First-principles data

When 2H-NbTe2 is calculated with r²SCAN+rVV10, the CIELAB lightness L* is 69, the CIELAB a* (+ red, − green) is -4, the CIELAB b* is 6 and the chroma C* is 7.
When monoclinic TaCeO4 (space group P21/c) is calculated with r²SCAN+U, the ratio of bulk modulus to shear modulus is 2.38, the longitudinal speed of sound is 5.34 km s⁻¹, the transverse elastic wave velocity v_t is 2.77 km s⁻¹, the mean sound velocity v_m is 3.10 km s⁻¹, the Debye characteristic temperature is 388 K and the minimum lattice thermal conductivity κ_min is 1.1 W/(m K).
When K2BaYF8 (potassium barium yttrium fluoride) (space group I-4m2) is calculated with r2SCAN, the shortest Y–F bond length is 2.29 Å, the shortest Ba–F bond length is 2.65 Å and the shortest K–F bond length is 2.68 Å.
We ran r2SCAN on ordered BaMg0.5Zn3.5 (space group P-4m2) and found that its formation energy from the elements is -0.2 eV atom⁻¹.